First-principles data

Compound & Symmetry & Case & Functional & Result \\
\hline
BaIn4Ga3 & P4/mmm & neutral Ga-on-In antisite, 32-atom cell & HSE06 & density of states within about 0.4 eV of the Fermi energy 0.284 states/eV per atom \\
Ta2Ir2AlSb & Fdd2 & neutral aluminum vacancy, 24-atom cell, from the pure elements & r²SCAN & energy of formation 5.2 eV \\
Pd5Cu3 & Cmmm & neutral palladium vacancy (site 3 of 3), 32-atom cell & r²SCAN & density of states within about 0.4 eV of the Fermi energy 0.856 states/eV per atom \\
MoRu2Ni & - & film with its surfaces parallel to the (100) planes, about 8 Å thick ({11-20} on the underlying hexagonal axes) & HSEsol & density of states within about 0.2 eV of the Fermi energy 0.732 states/eV per atom \\
Ni5AlSeS & Cmcm & - & r2SCAN+rVV10 & formation energy -0.5 eV per atom \\
NaLi2Sb & Fm-3m & neutral Sb vacancy, 32-atom cell & B1WC & maximum local spin moment 0.015 μB \\
KTlO2 & R-3m & Cd substituting for Tl, 1 in 13 & LDA & total spin moment per cell 1 μB; maximum local spin moment 0.128 μB \\
(101) Hf4SiP surface & P4/mcc & 10.1 Å film & MVS & density of states within about 0.2 eV of the Fermi energy 0.478 states/eV per atom \\